Simulation summary

Formula; Symmetry; Functional; Result
Pb4SSeTe2; #160; SevenNet-l3i5 (machine-learned potential); "elastic constant C44 32.80 GPa; Poisson's ratio (Hill average) 0.287"
Zn3Si2GeP6; #157; SevenNet-l3i5 (machine-learned potential); "elastic constant C44 25.06 GPa; highest zone-centre vibration of the computed cell 431.1 cm⁻¹; Poisson's ratio (Hill average) 0.317; longitudinal speed of sound in a polycrystal 5.147 km/s; transverse speed of sound in a polycrystal 2.665 km/s; elastic Debye temperature 327.1 K"